Computed values

Formula  Case  Functional  Remark  Result
amorphous SiO2 with 4.1 OH per 100 Å² of surface  reaction C8H11O2Si* + H2O → C8H12O3Si + H* at a full inhibitor layer of trimethoxy(phenyl)silane (bound by SiPh(OMe)3 + H* → SiC8H11O2* + CH4O; 2.1 per nm²), 1.45 nm² cell  optB88-vdW//r2SCAN+rVV10  r2SCAN+rVV10 missed its lab check on layers' densities and losses; a higher saddle may lie on the way; one patch of a glass that a learned potential made; the slab has a lower form  activation barrier (from the adsorbed state) 1.68 eV; transition-state energy (relative to the separated reactants) 0.93 eV
HfO2(-111) (monoclinic, chlorinated, terminal Cl 2.3/nm², bridging Cl 6.9/nm²)  reaction Cl* + Hf(MeCp)2Me(OMe) → OMe* + Hf(MeCp)2MeCl (Hf(MeCp)2Me(OMe) = methoxo(methyl)bis(methylcyclopentadienyl)hafnium), 1.31 nm² cell  r2SCAN+rVV10  this method missed its lab check on barriers; includes the strain of a crowded layer  activation barrier (from the adsorbed state) 1.93 eV; transition-state energy (relative to the separated reactants) 1.18 eV
bare W(110)  reaction MoCl5 → MoCl4* + Cl* at a full inhibitor layer of imidazole (bound by imidazole → C3H3N2* + ½ H2; 6.1 per nm²), 1.48 nm² cell, gas at 10 Pa  transition-state theory on optB88-vdW//r2SCAN+rVV10  not checked against measurements; each molecule is taken to wait as the bound ion; the adsorbed precursor is ionized, so this holds only at about one per cell; the inhibitors move aside, over an unknown barrier; with estimated vibrations  log10 of the rate constant of the reaction from the adsorbed state in s⁻¹ (400 °C) -2.6
bare TiN(100)  reaction Ru(tmm)(CO)3 → Ru(tmm)(CO)2* + CO* (Ru(tmm)(CO)3 = tricarbonyl(trimethylenemethane)ruthenium) at a full inhibitor layer of 1-octanethiol (bound by OctSH → C8H17S* + ½ H2; 5.6 per nm²), 1.78 nm² cell  optB88-vdW//r2SCAN+rVV10  not checked against measurements; from a constrained structure, not a true saddle  transition-state energy (relative to the separated reactants) 6.40 eV; activation barrier (from the adsorbed state) 6.82 eV; shift of the transition-state energy by the inhibitor (inhibited less uninhibited surface, each at its best site) 6.97 eV
bare Cu(111)  reaction [C6H6N]* + Ta(NMe2)5 → NMe2* + [C6H6N]Ta(NMe2)4 (Ta(NMe2)5 = pentakis(dimethylamido)tantalum) at a full inhibitor layer of aniline (bound by aniline → C6H6N* + ½ H2; 5.4 per nm²), less one molecule per cell,, 1.48 nm² cell  optB88-vdW//r2SCAN+rVV10  not checked against measurements; a surface atom is drawn up, over an unknown barrier  reaction energy (from the separated reactants to the separated products) 1.64 eV
bare Ru(0001)  reaction AlH3(NMe3) → AlH2(NMe3)* + H* (AlH3(NMe3) = trihydrido(trimethylamine)aluminium) at a full inhibitor layer of butanethiol (bound by BuSH → C4H9S* + ½ H2; 5.7 per nm²), 1.57 nm² cell  r2SCAN+rVV10  not checked against measurements; other bonds change too; the inhibitors move aside, over an unknown barrier  reaction energy (from the separated reactants to the adsorbed products) -0.53 eV
non-crystalline Al2O3 with an areal fluorine density of 7.2 atoms nm⁻²  reaction F* + HfCl4 → Cl* + HfFCl3 at a full inhibitor layer of (dimethylamino)trimethylsilane (bound by SiMe3(NMe2) → SiMe3(NMe2)*; 0.9 per nm²), 1.11 nm² cell, gas at 10 Pa  transition-state theory on r2SCAN+rVV10  not checked against measurements; from a constrained structure, not a true saddle; one patch of a glass that a learned potential made; the slab has a lower form; with estimated vibrations  log10 of the net rate per site in s⁻¹, ignoring competing reactions (150 °C) 1.8; log10 of the net rate per site in s⁻¹, ignoring competing reactions (250 °C) 3.9; log10 of the net rate per site in s⁻¹, ignoring competing reactions (350 °C) 3.9